DFT-r2SCAN gives Hf1 N19 Y16 [P4mm, No. 99] a heat of formation of -1.82 eV atom⁻¹.
DFT-r2SCAN predicts that Ac1 P1 [P63/mmc, No. 194] has a theoretical direct gap Eg^dir of 0.63 eV.
G0W0 from r2SCAN, before the exciton predicts that Al1 B4 H1 N4 O6 Si2 [P1, No. 1] has a theoretical G₀W₀ quasiparticle gap (excitonic effects neglected) of 6.22 eV.
r2SCAN+rVV10 predicts that the (102) surface of CsSn2Br5 [I4/mcm] has a surface energy γ of 0.19 J/m2.